First-principles data

Calculations on the (100) surface of Ag13In2 [P-1] (9.9 Å film) with PET-OMAD-S (machine-learned potential) yield a surface energy σ of 1.13 J m⁻².
With DFT-LDA, we obtain for a neutral H interstitial (H_i) in monoclinic In5P2As2Sb [Cm] (supercell size: 30 atoms, reference: pure elements) (remark: doubtful: it includes the strain energy of another functional's geometry) a ΔEf of 0.88 eV.
Calculations on Cd2Sn2PSb3 [C2] with r2SCAN meta-GGA yield a unit-cell edge length a of 14.03 Å, a cell length b of 6.445 Å and a c of 6.380 Å.
Calculations on the (11-20) surface of ilmenite-type ZnSiO3 [R-3] (film 4.8 angstroms in thickness) with HSE06 hybrid DFT yield an average nearest-neighbor distance of 1.756 Å, a z_max − z_min of the slab's atomic positions of 4.172 Å and a minimum distance between any two atoms of 1.680 Å.
Calculations on the (100) surface of orthorhombic TaMoO4 [Cmmm] (film 3.5 angstroms in thickness) with r2SCAN meta-GGA yield a surface energy σ of 1.19 J m⁻².
Calculations on a neutral Cs self-interstitial (Cs_i) in trigonal CsMnVCl6 [P312] (supercell size: 27 atoms, reference: pure elements) with r²SCAN+rVV10 (remark: doubtful: the reference from which the result counts may be unsound) yield a ΔEf of -3.23 eV.
With HSE06 hybrid DFT, we obtain for Ti2Pt2InSb [I-42d] a unit-cell edge length a of 6.154 Å, a c of 12.38 Å, a density of 10.24 g/cm^3, an average nearest-neighbor distance of 2.658 Å and an average distance from In to its 10 nearest neighbors of 2.917 Å.
Calculations on monoclinic Ba3CaSn2Sb4 [C2] with PET-MAD-S 1.6 (machine-learned potential) yield a G_Hill of 15.09 GPa, an E_VRH of 39.14 GPa, a highest zone-center phonon frequency of the computed cell of 144.9 cm⁻¹, a Ba2SnSb2–Ca2SnSb2 mixing energy (Immm endmembers as reference) of 20.83 meV/atom, a ν_VRH of 0.297 and a longitudinal sound velocity vl (polycrystalline) of 3.053 km/s.
With HISS, we obtain for neutral Mo on the Li site (Mo_Li) (site 1 of 2) in triclinic LiMoS2 [P-1] (cell size N_atoms = 32) (remark: doubtful: the cells may be in different spin or electronic states, so their differences needn't come from the stated change) a calculated largest energy gap near the Fermi level of 1.168 eV, a calculated gap between the highest occupied and lowest unoccupied levels of 1.168 eV and a maximum spin magnetic moment on a single atom of 1.374 Bohr magnetons.
With r2SCAN meta-GGA, we obtain for the (010) surface of monoclinic KNaTl2O2 [Cm] (film 7.1 angstroms in thickness) a calculated minimum vertical band gap of 1.860 eV.
Calculations on Br substituting for S (site 3 of 3) in In2Sb2S3Te3 [R3m] (1 in 12) with TM yield a calculated largest energy gap near the Fermi level of 0.242 eV and a calculated gap between the highest occupied and lowest unoccupied levels of 0.000 eV.
Calculations on tetragonal SrZn3Ga [I4mm] with r²SCAN+D3(BJ) yield a density of electronic states g(E) within roughly 0.4 eV on either side of the Fermi level of 0.408 states/eV per atom.
With r2SCAN meta-GGA, we obtain for Li substituting for Mo in MoP2 [Cmc21] (1 in 12) a unit-cell edge length a of 3.146 Å, a cell length b of 11.26 Å, a c of 5.018 Å, an average distance from the dopant site to its 7 nearest neighbors of 2.532 Å and a volume change per atom of 0.382 %.
With SevenNet-l3i5 (machine-learned potential), we obtain for orthorhombic Ca3InN3 [Cmcm] an average volume per atom of 17.4 Å3/atom.
Calculations on a substitutional B impurity at the Al site (B_Al) (site 2 of 3) in monoclinic ordered In0.5Al0.5N [Cm] (1-in-8 replacement) with HSE06 hybrid DFT yield a substitutional energy of 1.75 eV.
With MS-PBEl, we obtain for S substituting for Te in Hf5Te4 [I4/m] (1 in 12) (remark: doubtful: it includes the strain energy of another functional's geometry) a substitutional energy of -0.67 eV.